| Crystal | Method | Remark | Result |
|---|---|---|---|
| non-crystalline La0.39Hf0.25Si0.24Zr0.12O1.805 | DFT (r2SCAN) | a learned potential made the glass | static relative permittivity 17.133 |
| amorphous Ti57Te43 oxide | r2SCAN+rVV10 | a learned potential made the glass; this method failed its lab check; its conductivities tend to be low | Allen–Feldman (AF) thermal conductivity at room temperature 0.749 W/(m·K); thermal diffusivity a (T = 300 K) 0.324 mm²/s |
| non-crystalline Ge0.2As0.19Se0.37S0.24 | r2SCAN+rVV10 | a learned potential made the glass; its conductivities tend to be high | minimum thermal conductivity κ_min at room temperature from the Cahill model 0.30 W/(m·K); high-temperature k_min from the Cahill model 0.30 W/(m·K); longitudinal sound velocity 2.45 km s⁻¹; transverse elastic wave velocity 1.36 km s⁻¹ |
| non-crystalline In0.69Ga0.21Al0.1O1.5 | r2SCAN+rVV10 | a learned potential made the glass; this method failed its lab check; its conductivities tend to be low | Allen–Feldman thermal conductivity κ_AF at T = 100 K 0.437 W/(m·K); Allen–Feldman thermal conductivity κ_AF at T = 150 K 0.568 W/(m·K); Allen–Feldman thermal conductivity κ_AF at T = 200 K 0.656 W/(m·K); Allen–Feldman thermal conductivity κ_AF at T = 250 K 0.717 W/(m·K); Allen–Feldman thermal conductivity κ_AF at T = 400 K 0.811 W/(m·K); Allen–Feldman thermal conductivity κ_AF at T = 500 K 0.839 W/(m·K) |
| non-crystalline Ge0.39Ba0.37Si0.24O1.63 | r2SCAN+rVV10 | a learned potential made the glass | average Z*(Ba) 2.65 e; average Z*(Ge) 3.16 e; average Z*(O) -1.81 e; average Z*(Si) 3.11 e |
| amorphous Hf82Y10La8 oxide | r2SCAN+rVV10 | a learned potential made the glass | harmonic specific heat at 500 K 0.331 J/g·K; harmonic specific heat at 600 K 0.341 J/g·K |
| non-crystalline La0.53Al0.41Zr0.06O1.53 | r2SCAN+rVV10 | a learned potential made the glass; this method failed its lab check; its conductivities tend to be low | Allen–Feldman thermal conductivity κ_AF at T = 100 K 0.397 W/(m·K); Allen–Feldman thermal conductivity κ_AF at T = 150 K 0.542 W/(m·K); Allen–Feldman thermal conductivity κ_AF at T = 200 K 0.644 W/(m·K); Allen–Feldman thermal conductivity κ_AF at T = 250 K 0.714 W/(m·K); Allen–Feldman thermal conductivity κ_AF at T = 400 K 0.823 W/(m·K); Allen–Feldman thermal conductivity κ_AF at T = 500 K 0.856 W/(m·K) |
| non-crystalline AlSiYOxNy (Al:Si:Y = 75:16:9, O:N = 61:39) | r2SCAN with HSE06's shift | a learned potential made the glass | calculated E_Tauc 4.540 eV; refractive index at 633 nm 1.868 |